## clean copper (111) surface, ordered monolayer of the phosphonic acid C6H7O3P (R-PO(OH)2 → RPO3* + H2, R = phenyl)
BEEF-vdW on rev-vdW-DF2 geometries results
remark: not checked against measurements; a small difference, which magnifies errors
incremental reaction energy per added molecule (3.64 → 4.55 nm⁻², negative if exothermic): -2.4 eV